First-principles data

1. monoclinic HfO2 (P21/c), interstitial Ni, net spin 0 μB at charge 0 and 1 μB at charge -1: DD-r2SCAN (remark: a lower electronic state was found; one charge is never the lowest (negative U); such values missed their lab check) vertical photoionization energy (electron release from charge -1) 1.99 eV
2. anatase (titanium(IV) oxide), Zn dopant on a Ti site, M_tot = 1 μ_B at q = +1, M_tot = 0 μ_B at q = 0: HISS (remark: the same atoms are lower as another defect; the host also self-traps holes; such values missed their lab check) vertical photoionization energy (hole release from charge +1) 3.21 eV
3. zinc monoselenide, Se on the Zn site, M_tot = 0 μ_B at q = 0, M_tot = 1 μ_B at q = -1: HSE06 (remark: such energies were too low in their lab check) vertical photoionization energy (electron release from charge -1) 1.54 eV, vertical emission energy if radiative (hole capture at charge -1) 0.88 eV
4. rutile germanium(IV) oxide (#136), Ag dopant on a Ge site, M_tot = 2 μ_B at q = -1, M_tot = 1 μ_B at q = -2: HSE06 (remark: such energies were too low in their lab check) vertical photoionization energy (electron release from charge -2) 1.65 eV, vertical emission energy if radiative (hole capture at charge -2) 2.12 eV
5. gallium mononitride, Fe dopant on a Ga site neighboring an In dopant on a Ga site, μ_tot(q = 0) = 5 μB, μ_tot(q = -1) = 4 μB, q = -1 in a metastable atomic configuration: r2SCAN (remark: one charge would lose its carrier to a band; such energies were too low in their lab check) vertical photoionization energy (electron release from charge -1) 0.33 eV, vertical emission energy if radiative (hole capture at charge -1) 2.03 eV
6. cubic yttrium sesquioxide, Sb dopant on an Y site, 6-fold O-coordinated Y site, mean distance 2.28 Å, total magnetic moment 0 μB for q = 0 and 1 μB for q = -1, metastable configuration for q = 0: DD-r2SCAN (remark: one charge is never the lowest (negative U); such values missed their lab check) vertical photoionization energy (electron release from charge -1) 3.63 eV
7. α-quartz silicon(IV) oxide, Al dopant on a Si site neighboring a vacancy on the O sublattice, μ_tot(q = +1) = 0 μB, μ_tot(q = 0) = 1 μB, q = 0 in a metastable atomic configuration: HSE06 (remark: one charge is never the lowest (negative U); such energies were too low in their lab check) vertical photoionization energy (electron release from charge 0) 3.83 eV, vertical emission energy if radiative (hole capture at charge 0) 4.00 eV
8. zinc monoxide, Ag dopant on a Zn site neighboring a vacancy on the Zn sublattice, M_tot = 1 μ_B at q = -2, M_tot = 0 μ_B at q = -3: HISS (remark: the pair isn't bound at some charges; an unsure charge correction; such values missed their lab check) vertical photoionization energy (electron release from charge -3) 2.02 eV, vertical emission energy if radiative (hole capture at charge -3) 1.44 eV
9. HfZrO4 (Pc), N on O's site, on the O site with 2 Hf + 2 Zr neighbours at a mean 2.19 Å, net spin 0 μB at charge +5 and 1 μB at charge +4, in a metastable form at charge +5: HSE06 (remark: it has rearranged away from the named sites; one charge is never the lowest (negative U); an unsure charge correction; a lower structure may be missing; the host also self-traps holes; such energies were too low in their lab check) vertical photoionization energy (hole release from charge +5) 1.78 eV
10. magnesium monoxide, O self-interstitial, M_tot = 0 μ_B at q = 0, M_tot = 1 μ_B at q = -1: HSE06 (remark: one charge is never the lowest (negative U); such energies were too low in their lab check) vertical photoionization energy (electron release from charge -1) 4.47 eV, vertical emission energy if radiative (hole capture at charge -1) 2.07 eV
11. 4H-SiC (P63mc), Cl on C's site next to interstitial H, on the hexagonal site of C, net spin 0 μB at charge 0 and 1 μB at charge -1: HSE06 (remark: a lower electronic state was found; depends on the cell's size; such energies were too low in their lab check) vertical photoionization energy (electron release from charge -1) 0.74 eV, vertical emission energy if radiative (hole capture at charge -1) 2.40 eV
12. α-aluminum(III) oxide (#167), Ge dopant on an Al site, M_tot = 0 μ_B at q = -1, M_tot = 1 μ_B at q = -2: DD-r2SCAN (remark: one charge is never the lowest (negative U); such values missed their lab check) vertical photoionization energy (electron release from charge -2) 3.25 eV, vertical emission energy if radiative (hole capture at charge -2) 6.90 eV